First-principles data

gas-phase ion-pair formation e⁻ + V(NtBu)Cl3 → V(NtBu)Cl2⁺ + Cl⁻ + e⁻ by PBE0-D3(BJ)//ωB97X-D3(BJ) (remark: not checked against measurements) → thermochemical threshold at 0 K 8.44 eV
the gas-phase ion-pair formation e⁻ + NbF5(NMe3) → NbF5⁻ + NMe3⁺ + e⁻ by r2SCAN-D4//ωB97X-D3(BJ) (remark: not checked against measurements) → thermochemical threshold at 0 K 7.17 eV
the gas-phase dissociative electron attachment e⁻ + Hf(GeH3)(NMe2)3 → Hf(NMe2)3 + GeH3⁻ by r2SCAN-D4//ωB97X-D3(BJ) (remark: not checked against measurements) → thermochemical threshold at 0 K 1.46 eV
gas-phase dissociative electron attachment e⁻ + MgCp(vinyl) → MgCp⁻ + C2H3 by r2SCAN-D4//ωB97X-D3(BJ) (remark: not checked against measurements) → thermochemical threshold at 0 K 2.06 eV